Simulation summary

Compound  Symmetry  System  Functional  Remark  Static dielectric constant  experiment
Al1 Ga1 Se5  I-4  -  r2SCAN meta-GGA  -  23.9  -
ordered Ba2Si0.5Ge0.5S2Se2  Pm  uniaxial strain ∥ [010]: +1.5%  r2SCAN meta-GGA  -  12.4  -
Ge2 Lu1 O7 Y1  C2  -  GGA-PBEsol  doubtful: the cells may differ in a second way, such as a distortion that only some of them made, so their differences needn't come from the stated change  11.3  -
Be1 P4 Si1 Sn1 Zn1  I-4  -  GGA-PBEsol  doubtful  12.9  -
Cd1 O8 Sn3 Zn1  Cm  -  r2SCAN meta-GGA  -  10.8  -
Al5 C3 N1  P6_3mc  -  GGA-PBEsol  -  15.3  -
Br2 I1 Lu1  Cmcm  -  GGA-PBEsol  -  10.3  -
Mg2HgZnTe4  Pmm2  -0.8% biaxial strain in the (100) plane  r2SCAN meta-GGA  -  10.9  -
Ag1 Cl6 In1 Li2  R3  -  GGA-PBEsol  -  10.5  -
monoclinic AlNbO4  -  +2% (001) biaxial strain, out-of-plane dimension fixed  GGA-PBEsol  -  15.1  unstrained AlNbO4 (C2/m): static permittivity = 12 (ceramic, microwave frequency)
Ba1 S2 Se2 Y2  Cccm  using the BaIn2S2Se2 cell parameters  GGA-PBEsol  -  10.9  -
half-Heusler NbFeBi  -  -  GGA-PBEsol  -  46.2  -
KNbSe3  R-3  -  r2SCAN meta-GGA  -  13.9  -
Cd1 Ge1 Rb2 Se4  I-42m  using the K2CdGeSe4 cell parameters  r2SCAN meta-GGA  -  7.8  -
CsGaTe2  C2/c  -  GGA-PBEsol  -  10.7  -
InGaZnO4  R3m  -4.5% uniaxial strain along [11-20]  r2SCAN meta-GGA  -  10.5  -